DFT results

| Formula | Case | Method | Remark | Result |
|---|---|---|---|---|
| low-density amorphous structure of InGaZnO<sub>4</sub> at 5.53 grams per cubic centimetre | Zn atom (bonded to 4 O; 3.29 Å from the defect) at interstitial H (charge +1; as a hydroxyl; nearest metals Ga at 2.3 Å, In at 2.8 Å, In at 2.9 Å, In at 3.2 Å and In at 3.3 Å) | LAK on r2SCAN geometries | such values missed their lab check; a learned potential made the glass | quadrupole coupling C_Q of ⁶⁷Zn -23.2 MHz |
| amorphous 10:1:1 indium-gallium-zinc oxide | Zn atom (bonded to 4 O; 4.00 Å from the defect) at interstitial H (charge +1; as a hydroxyl; nearest metals In at 2.5 Å, In at 2.6 Å, In at 2.7 Å, In at 2.9 Å and In at 3.1 Å) | HSE06 on r2SCAN geometries | such values missed their lab check; a learned potential made the glass; includes a lasting rearrangement of the glass | quadrupole coupling C_Q of ⁶⁷Zn 28.9 MHz |
| amorphous 3:1:2 indium-gallium-zinc oxide | Zn atom (bonded to 4 O at 1.95 to 2.04 Å), defect-free, quenched sample 1 | HSE06 on r2SCAN geometries | such values missed their lab check; a learned potential made the glass | quadrupole coupling C_Q of ⁶⁷Zn -15.8 MHz |
| amorphous 1:1:2 indium-gallium-zinc oxide | Zn atom (neighbours O at 1.87, 1.87 and 2.07 Å; H at 1.81 Å; nearest metal In at 2.93 Å; 1.81 Å from the defect) at an O vacancy holding one H (charge +1; as H on metal; the missing O was bonded to 3 In and 1 Zn; nearest metals Zn at 1.9 Å, In at 2.2 Å, In at 2.3 Å, In at 2.7 Å and Zn at 3.6 Å) | r2SCAN meta-GGA | such values missed their lab check; a learned potential made the glass; includes a lasting rearrangement of the glass | quadrupole coupling C_Q of ⁶⁷Zn -40.1 MHz; field-gradient asymmetry η 0.75 |
| amorphous 1:1:4 indium-gallium-zinc oxide | Zn atom (bonded to 4 O at 1.94 to 1.99 Å), defect-free, quenched sample 1 | LAK on r2SCAN geometries | such values missed their lab check; a learned potential made the glass | quadrupole coupling C_Q of ⁶⁷Zn 15.1 MHz |
| amorphous Ga-Zn-O with Ga:Zn = 1:1 | Zn atom (with a share of the trapped electrons; neighbours O at 1.98, 2.00 and 2.00 Å; nearest metal Ga at 2.33 Å; 4.2 Å from the defect) at interstitial H (charge -1; as a hydroxyl; nearest metals Zn at 2.3 Å, Ga at 2.3 Å, Ga at 2.5 Å, Ga at 3.2 Å and Zn at 3.3 Å) | HSE06 on r2SCAN geometries | such values missed their lab check; a learned potential made the glass; it may ionize in a larger cell; metals trap two of the electrons, and in HSE06 such forms are almost never as stable as charge +1; includes a lasting rearrangement of the glass | quadrupole coupling C_Q of ⁶⁷Zn -15.4 MHz; field-gradient asymmetry η 0.66 |
| amorphous In-Zn-O with In:Zn = 1:3 | Zn atom (bonded to 5 O; 3.91 Å from the defect) at an O vacancy holding one H (charge -1; as H on metal; the missing O was bonded to 1 In and 3 Zn; nearest metals In at 1.4 Å, Zn at 1.8 Å, Zn at 2.1 Å, Zn at 2.7 Å and Zn at 3.3 Å) | r2SCAN meta-GGA | such values missed their lab check; a learned potential made the glass; it may ionize in a larger cell; metals trap two of the electrons, and in HSE06 such forms are almost never as stable as charge +1 | quadrupole coupling C_Q of ⁶⁷Zn 19.8 MHz; field-gradient asymmetry η 0.47 |
| amorphous 2:2:1 indium-gallium-zinc oxide | Zn atom (bonded to 4 O; 2.32 Å from the defect) at interstitial H (charge +1; as a hydroxyl; nearest metals Zn at 2.3 Å, Zn at 2.5 Å, In at 2.7 Å, Ga at 2.9 Å and Ga at 3.0 Å) | LAK on r2SCAN geometries | such values missed their lab check; a learned potential made the glass; includes a lasting rearrangement of the glass | quadrupole coupling C_Q of ⁶⁷Zn -20.5 MHz |
| amorphous In-Ga-Zn oxide (In:Ga:Zn = 5:1:6) | Zn atom (bonded to 5 O; 2.75 Å from the defect) at interstitial H (charge +1; as a hydroxyl; nearest metals Zn at 2.6 Å, Zn at 2.6 Å, In at 2.6 Å, Zn at 2.8 Å and Zn at 2.8 Å) | LAK on r2SCAN geometries | such values missed their lab check; a learned potential made the glass; includes a lasting rearrangement of the glass | quadrupole coupling C_Q of ⁶⁷Zn 11.0 MHz |
| amorphous In-Ga-Zn oxide (In:Ga:Zn = 1:2:1) | Zn atom (with a share of the trapped electrons; neighbours O at 1.98, 2.12 and 2.18 Å; nearest metal Zn at 2.47 Å; 3.6 Å from the defect) at interstitial H (charge -1; as a hydroxyl; nearest metals Ga at 2.5 Å, Ga at 2.6 Å, Ga at 2.6 Å, In at 2.7 Å and Ga at 3.4 Å) | LAK on r2SCAN geometries | such values missed their lab check; a learned potential made the glass; metals trap two of the electrons, and in HSE06 such forms are almost never as stable as charge +1; includes a lasting rearrangement of the glass; the sign means little, as η is near 1 | quadrupole coupling C_Q of ⁶⁷Zn 28.3 MHz; field-gradient asymmetry η 0.89 |
| amorphous 1:3:6 indium-gallium-zinc oxide | Zn atom (bonded to 4 O; 3.90 Å from the defect) at an O vacancy holding one H (charge -1; as H on metal; the missing O was bonded to 1 In, 2 Ga and 1 Zn; nearest metals Ga at 1.7 Å, Ga at 1.7 Å, Zn at 1.9 Å, In at 2.6 Å and Ga at 3.2 Å) | r2SCAN meta-GGA | such values missed their lab check; a learned potential made the glass; metals trap two of the electrons, and in HSE06 such forms are almost never as stable as charge +1 | quadrupole coupling C_Q of ⁶⁷Zn -28.9 MHz; field-gradient asymmetry η 0.45 |